1. CoNiSi4 (space group R-3m, rhombohedral), +3% strain along the [0001] axis, no transverse cell relaxation: r2SCAN average DOS within approximately ±0.2 eV of the Fermi level 0.176 states/eV per atom
2. HgZn2Sn (space group F-43m, cubic): WC average DOS within approximately ±0.2 eV of the Fermi level 0.391 states/eV per atom, average v_F 11.29 10⁵ m/s
3. Si3C (space group R3m, rhombohedral), -2% strain applied along the [0001] axis: GFN1-xTB (tight binding) (remark: doubtful: it relaxed to a cell whose proportions differ from the given one's by over 8%) average DOS within approximately ±0.2 eV of the Fermi level 0.080 states/eV per atom, ΔE vs. the undeformed cell 4.454 meV/atom, uniaxial stress (+ tensile, − compressive) -4.640 GPa
4. MoReS3Se (space group P3m1): PBE+D3(BJ) average DOS within approximately ±0.2 eV of the Fermi level 0.412 states/eV per atom
5. Al2Ni (space group P-3m1, trigonal): r2SCAN average DOS within approximately ±0.2 eV of the Fermi level 0.374 states/eV per atom
6. FeCoGa2 (space group P4/mmm, tetragonal): PBE average DOS within approximately ±0.2 eV of the Fermi level 0.726 states/eV per atom, average v_F 2.733 10⁵ m/s, spin polarisation in the vicinity of the Fermi level -52.33 %, maximum site-projected spin moment 0.493 Bohr magnetons
7. GeSi3C3Sn (space group Pmm2, orthorhombic), -3% strain applied along the [100] axis: PBE+D3(BJ) average DOS within approximately ±0.2 eV of the Fermi level 0.160 states/eV per atom
8. Pb2TiVO6 (space group P4/mmm, tetragonal): LDA average DOS within approximately ±0.2 eV of the Fermi level 0.260 states/eV per atom, spin polarisation in the vicinity of the Fermi level 48.28 %, maximum site-projected spin moment 0.649 Bohr magnetons
9. ZrW3Si4 (space group Pmm2, orthorhombic): SCAN average DOS within approximately ±0.2 eV of the Fermi level 0.400 states/eV per atom
10. MoNbS4 (space group P-6m2, hexagonal), biaxially strained by +1.2% in the (0001) plane: PBE+D3(BJ) average DOS within approximately ±0.2 eV of the Fermi level 0.444 states/eV per atom, ΔE vs. the undeformed cell 4.079 meV/atom, ⟨σ_∥⟩ (tension positive) 2.982 GPa
11. RuNiAl2 (space group Fm-3m, cubic): PBEsol average DOS within approximately ±0.2 eV of the Fermi level 0.396 states/eV per atom, average v_F 4.482 10⁵ m/s, polycrystalline shear modulus in the Voigt-Reuss-Hill approximation 92.95 GPa, VRH-averaged elastic modulus E 240.8 GPa, elastic modulus C11 276.7 GPa, elastic modulus C12 156.2 GPa
12. FeCo2Ni (space group Cmmm, orthorhombic), (001) in-plane biaxial strain of -1.5%, no out-of-plane cell relaxation: LDA average DOS within approximately ±0.2 eV of the Fermi level 0.919 states/eV per atom, average v_F 2.972 10⁵ m/s, spin polarisation in the vicinity of the Fermi level -68.28 %, maximum site-projected spin moment 2.651 Bohr magnetons
13. Ag2CuPb (space group P-6m2), at 4 GPa: r2SCAN average DOS within approximately ±0.2 eV of the Fermi level 0.322 states/eV per atom
14. ZrTiSSe3 (space group P3m1), at 3 GPa: LDA average DOS within approximately ±0.2 eV of the Fermi level 0.245 states/eV per atom
15. MoN (space group P63/mmc, hexagonal), biaxially strained by +2% in the (0001) plane: r2SCAN average DOS within approximately ±0.2 eV of the Fermi level 0.403 states/eV per atom
16. NbOTe (space group Cmmm, orthorhombic): LDA average DOS within approximately ±0.2 eV of the Fermi level 0.692 states/eV per atom